DFT results

r2SCAN+rVV10 predicts that Mg2Al2S5 (space group P-3m1) has a shear modulus G of 27 GPa and a Young modulus of 67 GPa.
r2SCAN meta-GGA gives the (130) face of NiB (space group Cmcm) (spin-paired calculation) a surface formation energy of 1.98 J m⁻².
r2SCAN meta-GGA gives CaSnF6 (space group Fm-3m) a net magnetic moment μ of 0.00 μ_B/atom.
DFT-LDA predicts that the (101) face of BaPd2In (space group Pnma) has an E_vac − E_F of 2.68 eV.